{"formula": "yttrium sesquioxide (Y2O3)", "sg": "R-3c", "case": "(0001) facet, 15.2 Å film", "xc": "r2SCAN meta-GGA", "electron affinity (EA) [eV]": 0.74, "measured": "Y2O3 (Ia-3): electron affinity = 1.84 eV"}
{"formula": "B3 aluminum monophosphide", "case": "(110) facet, 15.6 Å film", "xc": "r2SCAN+rVV10", "theoretical energy band gap [eV]": 1.55, "measured": "bulk AlP (cubic, F-43m): band gap = 2.4 eV (298 K)"}
{"formula": "Sr2AuC", "sg": "Cmcm", "case": "(001) surface, 12.5 Å film", "xc": "DFT (PBE)", "remark": "doubtful: it includes the strain energy of another functional's geometry", "surface energy γ [J/m2]": 0.45}
{"formula": "LaPtNiSi2", "sg": "I4mm", "case": "(100) surface, 8.3 Å film", "xc": "DFT (PBEsol)", "surface energy γ [J/m2]": 1.48}
{"formula": "hcp copper", "case": "(10-11) facet, 5.9 Å film", "xc": "DFT (PBE)", "theoretical energy band gap [eV]": 0.00, "measured": "bulk Cu (phase not stated): band gap = 0 eV (a metal, no gap)"}
{"formula": "CdZn2S3", "sg": "Cmc21", "case": "(100) facet, 5.9 Å film", "xc": "DFT (PBEsol)", "ionization energy [eV]": 6.46}
{"formula": "thorium(IV) silicate (ThSiO4)", "sg": "I41/amd", "case": "(110) facet, 7.6 Å film", "xc": "DFT (PBEsol)", "ionization energy [eV]": 7.01}
{"formula": "CdZn3Te4", "sg": "P-43m", "xc": "DFT-LDA", "mean atomic volume [Å3/atom]": 28.8}